reaction Ru(CH2CHCHCH2)(PhEt)* + O* → Ru(cyclo[C(CHCH3)CHCHCHCHCH])(CH2CHCHCH2)* + OH* on Ru(0001) precovered with 7.5 O per nm², 1.59 nm² cell, PhEt: ethylbenzene / harmonic transition-state theory on optB88-vdW//rev-vdW-DF2 (remark: the same calculation in rev-vdW-DF2 missed its lab check on clean surfaces' barriers; an adsorbate's ring lies on the surface, and has nearly left its metal; an adsorbed state may be short-lived; the barrier may be far too high, as the path may not begin at the reactant's lowest pose; the barrier may be too low, as DFT didn't follow the whole path; may be too fast, as any rise to the separated fragments isn't counted) / log10 of the forward rate constant in site⁻¹ s⁻¹ at 200 °C and unit coverages 0.2 / log10 of the forward rate constant in site⁻¹ s⁻¹ at 300 °C and unit coverages 2.3 / log10 of the forward rate constant in site⁻¹ s⁻¹ at 400 °C and unit coverages 3.9